* In-Ga-Zn oxide (amorphous, 3:1:1 metal atomic ratio), O atom (bonded to 3 In and 1 Zn; 1.63 Å from the defect) at interstitial H (charge +1; as a hydroxyl; nearest metals In at 2.4 Å, In at 2.8 Å, Zn at 2.8 Å, In at 2.8 Å and In at 2.9 Å): r²SCAN (remark: not checked against measurements; a learned potential made the glass; without the cell's charged background, about 0.2 eV higher per unit of positive charge; with the core hole its sign may differ) ΔE_B(O 1s, initial state) with respect to the pristine-film O average -0.13 eV, initial-state O 1s core-level shift (CLS) from the same atom's binding energy in the pristine structure 0.28 eV
* gaseous zinc dichloride (ZnCl2), Zn atom (bonded to 2 Cl), gas phase, single molecule: RPBE ΔSCF on r²SCAN+rVV10 geometries (remark: its lab check passed, but lacked some of these elements; its calibration, in a metal, may not carry over) Zn 2p3/2 photoelectron peak position on a vacuum-referenced binding-energy scale calibrated with one experimental line 1030.53 eV
* a free-standing (011) film of 8 cation layers cut from polar orthorhombic (Pca21) Hf0.5Zr0.5O2, polar axis c, Hf and Zr in alternate planes, with 5 H2O taken up on each face per 37 Å² cell: r²SCAN+rVV10 (remark: not checked against measurements; includes the effect of the field from its faces' net charge) excess normal force per unit width per face along the 5.25 Å cell edge (positive in tension) -1.48 N/m, excess stress per surface transverse to the 5.25 Å cell edge (positive values tensile) -2.85 N/m, absolute in-plane excess shear stress per surface parallel to the 5.25 Å cell edge 0.22 N/m
* hydroxylated monoclinic ZrO2 (-111) facet with 4.5 μ-OH groups per nm², surface Zr atom (bonded to 6 O, and to N of the adsorbate; 1.5 Å below the adsorbate-free surface's top heavy atom) beside intact adsorbed pyridine, adsorption density 0.75 nm⁻²: PBEsol ΔSCF on r²SCAN+rVV10 geometries (remark: its lab check passed, but had no case like this; its calibration, in a metal, may not carry over; less sure for a transition metal in a compound) E_B(Zr 3d5/2) (adsorbate-free surface E_vac = 0, calibrated to one experimental line) 185.59 eV
* hydroxylated m-HfO2(-111) surface (OH coverage: 2.3 nm⁻² terminal, 2.3 nm⁻² bridging), band of the bend of OH bonded to Hf (one mode per cell) at the reacting site after the step (O)2HfCl2* + H2O → (O)2HfCl(OH)* + HCl (earlier: HfCl4 binds at O-H and loses Cl as HCl, then the grafted group loses Cl as HCl to another O-H), cell area 1.3 nm²: rev-vdW-DF2 (remark: not checked against measurements; the product may have lower forms) integrated IR absorption intensity per cell, polarised along the surface normal 14 km/mol
* Ta(CH3)2Cl adsorbed on Al-terminated Al3Ta(110): optB88-vdW//rev-vdW-DF2 (remark: the same calculation in rev-vdW-DF2 missed its lab check) energy of formation from Ta(s), CH4(g), HCl(g) and H2(g) -0.13 eV
* non-crystalline Ga-Zn oxide of metal composition Ga:Zn = 1:2, O vacancy (charge +1; the missing O was bonded to 4 Zn; nearest metals Zn at 1.8 Å, Zn at 2.0 Å, Zn at 2.1 Å, Ga at 2.9 Å and Zn at 3.0 Å): LAK on r²SCAN geometries (remark: not checked against measurements; a learned potential made the glass; this form is never the stable one in HSE06) In, Ga and H hyperfine-induced ESR width (SD of the full spectrum about its centre) 1.0 mT, standard deviation σ of the entire In, Ga and H hyperfine pattern in ESR after removing the nucleus with the largest contribution 0.7 mT, fractional spin participation ratio in a supercell of approximately 160 atoms 0.076
* adsorbed BHCl2 on W(110): r²SCAN+rVV10//rev-vdW-DF2 (remark: the same calculation in rev-vdW-DF2 missed its lab check on binding energies) harmonic ΔG_ads at 200 °C, 10 Pa -1.48 eV, harmonic ΔG_ads at 300 °C, 10 Pa -1.22 eV, harmonic ΔG_ads at 400 °C, 10 Pa -0.95 eV
* polar orthorhombic (Pca21) HfO2 with La on 3.12% of the cation sites and Nb on 3.12% of the cation sites, σ = 0, Hf30LaNbO64 SQS (one configuration), monodomain, direction 1 = longest axis, direction 3 = +P defined from the fluorite structure: PBEsol (remark: not checked against measurements) elastic stiffness C11 368 GPa, elastic stiffness C22 389 GPa, elastic stiffness C33 374 GPa, elastic stiffness C23 131 GPa, elastic stiffness C13 113 GPa, elastic stiffness C12 147 GPa
* orthorhombic Pca2_1 Hf0.5Zr0.5O2 with Al and Y on 6.25% and 6.25% of the cation sites and compensating V_O on 3.12% of the O sites, σ = 0, Hf14Zr14Al2Y2O62 SQS (one configuration), monodomain, direction 1 = longest axis, direction 3 = +P defined from the fluorite structure: LDA (remark: not checked against measurements) elastic stiffness C44 43 GPa, elastic stiffness C55 54 GPa, elastic stiffness C66 93 GPa
* gaseous AlCl3(PH3), name: trichloro(phosphine)aluminium: ωB97M-V//ωB97X-D3(BJ) excess-electron MO fraction outside the free atoms' occupied AO shells (optimized anion) 12 %, r_rms of the extra electron's orbital in the relaxed anion 2.3 angstrom
* indium gallium zinc oxide (InGaZnO4) (#10), complex formed by F on the O site and Li on the Zn site, Ga and Zn ordered in rows, charge +1, spin 1/2, on the O site with 3 In and 1 Zn at a mean 2.12 Å, about Cs symmetry, nucleus: In with 6 O at 2.14 to 2.24 Å, 4.58 Å from the atom with the most spin, mean of 2 alike: HSE06 (remark: the isotropic part lacks core polarization) smallest-magnitude principal value of the ¹¹⁵In hyperfine tensor -15.5 MHz, A(¹¹⁵In) principal value (second largest in magnitude) -16.7 MHz, ¹¹⁵In HFC tensor principal value of greatest magnitude -16.8 MHz
* amorphous Al2O3 with 7.2 OH per 100 Å² of surface, reaction O-H* + MoOCl4 → O-MoOCl3* + HCl at a full inhibitor layer of ethanol (bound by EtOH + OH* → C2H5O* + H2O; 5.4 per nm²), less one molecule per cell,, 1.11 nm² supercell: optB88-vdW//r²SCAN+rVV10 (remark: not checked against measurements; one patch of a glass that a learned potential made; the slab has a lower form) energy of the adsorbed products relative to the separated reactants 0.20 eV, reaction energy to the fully separated products, referenced to the separated reactants -0.33 eV
* amorphous SiO2 with 4.1 OH per 100 Å² of surface, reaction [C2H3O2]* + HfCp(NMe2)3 → NMe2* + [C2H3O2]Hf(C5H5)(NMe2)2 (HfCp(NMe2)3 = (cyclopentadienyl)tris(dimethylamido)hafnium) at a full inhibitor layer of acetic acid (bound by AcOH + OH* → C2H3O2* + H2O; 3.4 per nm²), 1.45 nm² supercell, gas pressure 10 Pa: transition-state theory on HSE06-D3(BJ)//r²SCAN+rVV10 (remark: not checked against measurements; an unconfirmed saddle; one patch of a glass that a learned potential made; the separated products may be too high; the slab has a lower form; with estimated vibrations) log10 of the net rate per site in s⁻¹ at 150 °C, for this reaction in the absence of competing ones -10.9, log10 of the net rate per site in s⁻¹ at 250 °C, for this reaction in the absence of competing ones -9.8, log10 of the net rate per site in s⁻¹ at 350 °C, for this reaction in the absence of competing ones -9.0
* an α-In2Se3-type monolayer of Ga2S3, at +4% biaxial strain, uniform polarization reversal at fixed lattice, starting with the fourfold metal below and sixfold above, s is the path length over all atoms: r²SCAN+rVV10 (remark: not checked against measurements) ΔV at s = 0.31 Å (vacuum above minus vacuum below) -1.41 V, ΔV at s = 0.62 Å (vacuum above minus vacuum below) -1.25 V, ΔV at s = 0.95 Å (vacuum above minus vacuum below) -0.99 V, ΔV at s = 1.28 Å (vacuum above minus vacuum below) -0.71 V, ΔV at s = 1.59 Å (vacuum above minus vacuum below) -0.47 V, ΔV at s = 1.96 Å (vacuum above minus vacuum below) -0.21 V
* Mo(CH2CHCHCH2)3* fragmentation step giving Mo(CH2CHCHCH2)2* + CH2CHCHCH2* on an Mo(110) slab: optB88-vdW//rev-vdW-DF2 (remark: the same calculation in rev-vdW-DF2 missed its lab check; the barrier may be far too high, as the path may not begin at the reactant's lowest pose; no saddle, as the path falls straight to the products) activation energy along the proposed path, from the adsorbed reactant 0.87 eV, E_max(proposed path) − E(gas-phase reactant) -4.84 eV
* wurtzite GaN (P63mc), S on N's site next to a vacancy of Ga, charge -2, atom: S with 3 Ga at 2.24 to 2.25 Å, part of the defect: r²SCAN ground-state partial charge on sulfur from Bader analysis -0.89 e
* gaseous xenon difluoride (XeF2), F atom (bonded to Xe; one of 2 alike), gas phase, single molecule: r²SCAN ΔSCF on r²SCAN+rVV10 geometries (remark: its lab check passed, but lacked some of these elements) F 1s photoelectron peak position on a vacuum-referenced binding-energy scale calibrated with one experimental line 691.34 eV, ΔBE(F 1s) vs. F bonded to H in HF(g) -2.97 eV, F 1s binding-energy shift excluding final-state relaxation, relative to F bound to H in gaseous HF -0.23 eV, final-state contribution to the F 1s core-level shift relative to F bonded to H in gas-phase HF -2.74 eV
* a regular O atom near the interface of HfO2/SiO2 on Si(001), 1.3 Å into the amorphous SiO2 from interface 4, the lower (001) face of Si against SiO2, total charge +1, reaction: H in a bond of the channel → H on the interface's O: HISS + transition-state theory with a kT/h prefactor (remark: one path at one site in one model; not checked against measurements) log10 of the ZPE-corrected forward rate constant in s⁻¹ at 125 °C -13.9, log10 of the ZPE-corrected forward rate constant in s⁻¹ at 400 °C -2.7, log10(k_rev/s⁻¹) with zero-point energy correction at 125 °C -8.7, log10(k_rev/s⁻¹) with zero-point energy correction at 400 °C 0.4
* non-crystalline Ga-Zn oxide of metal composition Ga:Zn = 1:5, O atom (bonded to 4 Zn; 3.52 Å from the defect) at an O vacancy (charge 0; the missing O was bonded to 4 Zn; nearest metals Zn at 1.6 Å, Zn at 1.7 Å, Zn at 1.7 Å, Zn at 1.9 Å and Zn at 3.7 Å): LAK on r²SCAN geometries (remark: such values missed their lab check; a learned potential made the glass) ¹⁷O quadrupole coupling constant (C_Q) -3.05 MHz
* hydroxylated rutile SnO2(110), with 4.7 terminal OH and 4.7 bridging OH per nm², Cl atom (in Cl3Hf; bonded to Hf; accepting an H bond from O; one of 3 alike) of the adsorbed product of the step O-H* + HfCl4 → O-HfCl3* + HCl, adsorption density 0.78 nm⁻²: PBEsol ΔSCF on r²SCAN+rVV10 geometries (remark: its lab check passed, but had no case like this; the product may have lower forms) E_B(Cl 2p3/2) (adsorbate-free surface E_vac = 0, calibrated to one experimental line) 203.76 eV
* SiH2F adsorbed on the silicon-terminated (021) face of the C49 polymorph of TiSi2 (a axis shortest, b axis longest): RPBE//rev-vdW-DF2 (remark: the same calculation in rev-vdW-DF2 missed its lab check) E_f [HF(g)/SiH4(g)/H2(g) reference] -1.35 eV
* gaseous Rh(NH2)3⁻, doublet, anion of: triamidorhodium: ωB97X-D3(BJ) shortest Rh–N bond length (central atom to ligand) 1.947 angstrom, longest Rh–N distance from the central atom to a ligand 1.969 angstrom, N-Rh-N bond angle (min.) 101 deg, largest nitrogen–rhodium–nitrogen bond angle 140 deg
* Ru(0001), with a quarter layer of O in hcp hollows (2×2), etch step *Ru + *OH + HF(g) → *Ru-F + H2O(g) (HF turning OH into H2O; once the site has reacted with 1 HF), 1.01 nm² cell: RPBE//r²SCAN+rVV10 (remark: not checked against measurements; a better way to the gas may need less; no saddle was found; the barrier from the intact adsorbed state is unknown) overall activation barrier including product desorption (maximum energy increase from any state to a subsequent one) 0.75 eV
* the gas-phase dissociation tmeda → (CH3)2NCH2CH2N(CH2)CH3 + H, parent molecule: tetramethylethylenediamine: CCSD(T)//ωB97X-D3(BJ) (remark: not checked against measurements) bond cleavage energy at 0 K 3.90 eV
* reaction Rh(EtCp)(chd)* → Rh(cyclo[C(CHCH3)CHCHCHCH])(chd)* + H* on Rh(211), chd: 1,3-cyclohexadiene: RPBE//rev-vdW-DF2 activation energy from the adsorbed reactant 0.87 eV, TS energy vs. gas-phase reactant 0.43 eV
* In-Ga-Zn oxide (amorphous, 1:3:6 metal atomic ratio), O atom (neighbours Ga at 1.87 Å (which has 4 O), Ga at 1.88 Å (4 O), Zn at 2.07 Å (4 O); 3.44 Å from the defect) at interstitial H (charge -1; as H on metal; nearest metals Zn at 1.6 Å, Ga at 2.4 Å, Zn at 2.8 Å, Zn at 2.9 Å and Zn at 3.0 Å): r²SCAN (remark: such values missed their lab check; a learned potential made the glass; usually not the lowest form at this charge) ¹⁷O quadrupole coupling constant (C_Q) 3.67 MHz, electric field gradient asymmetry parameter 0.52
* CH3N(CH2)CH3 adsorbed on Pt(111): r²SCAN+rVV10//rev-vdW-DF2 (remark: the same calculation in rev-vdW-DF2 missed its lab check) E_f [CH4(g)/NH3(g)/H2(g) reference] 1.55 eV
* cobalt disilicide (CoSi2) (#225), Zn on the Co site: LAK + defect scattering theory (remark: not checked against measurements) specific residual resistivity (dilute limit) 3.00 μΩ cm per at.%
* [Ni(C4H4O6)(H2O)5]⁰(aq), octahedral, triplet, ligand bound by 1 carboxyl O, protonated at alcohol O ×2; ligand, in any protonation state: L-tartrate: ωB97M-V/SMD//B3LYP-D4 with no outer waters Wiberg bond index (WBI) for Ni–O(carboxyl) 0.19, smallest WBI between Ni and a coordinated water molecule 0.15, largest Ni–water Wiberg bond order 0.17
* elemental tantalum (Ta) (#229): r²SCAN (VASP) (remark: not checked against measurements) Fermi surface area (both spin channels included) 70.6 Å⁻², ⟨v_F⟩ 6.93 ×10⁵ m/s, g(E_F), electronic density of states per atom at the Fermi level 1.22 states/(eV atom)
* In-Ga-Zn oxide (amorphous, 2:1:3 metal atomic ratio), O atom (bonded to 2 In and 1 Ga; 1.95 Å from the defect) at interstitial H (charge +1; as a hydroxyl; nearest metals Zn at 2.5 Å, Zn at 2.5 Å, In at 2.7 Å, Zn at 2.7 Å and In at 3.0 Å): LAK on r²SCAN geometries (remark: such values missed their lab check; a learned potential made the glass) ¹⁷O quadrupole coupling constant (C_Q) 4.23 MHz